## cubic Pt6Mn2B(111) surface (space group Fm-3m)
r2SCAN meta-GGA results
WF: 5.5 eV

## cubic RhSbS (space group P2_13)
r²SCAN+rVV10 results
density: 7.71 g cm⁻³
crystal binding energy relative to isolated atoms: 4.59 eV per atom
lab value: density = 7.79 g/cm³ (pyrite type, 298 K, ordered, X-ray density)

## orthorhombic InCdBr3 (space group Pnma)
r2SCAN meta-GGA results
density: 5.01 g cm⁻³
energy above the convex hull of competing phases: 0 meV/atom
crystal binding energy relative to isolated atoms: 2.43 eV per atom

## Heusler GaMnCo2
r2SCAN meta-GGA results
lowest energy change on exchanging the positions of two dissimilar atoms: -0.15 eV

## Sr4NiZn3 (space group Pmm2)
r²SCAN+rVV10 results
crystal elongation from the Wulff construction: 1.02
flatness of the minimum-surface-energy crystal shape: 1.42
Wulff area fraction of the main facet family: 35 %
mean surface energy of the equilibrium morphology: 0.61 J/m2
E_form (5 nm NP): 0.022 eV per atom
sphericity Ψ of the equilibrium particle shape: 0.90

## monoclinic Ti11O14(10-1) surface (space group C2/m), slab: large
learned potential, on a structure that it relaxed and DFT didn't results
hydrogen adsorption energy predicted by a machine-learning interatomic potential on a structure optimised by the potential rather than by DFT: -0.078 eV

## monoclinic Sn2Cu2Sr (space group C2/m)
r2SCAN meta-GGA results
elastic shear modulus: 34 GPa
Young's modulus: 87 GPa

## Zr3GeO8 (space group I-42m)
r2SCAN meta-GGA results
elastic shear modulus: 64 GPa
Young's modulus: 175 GPa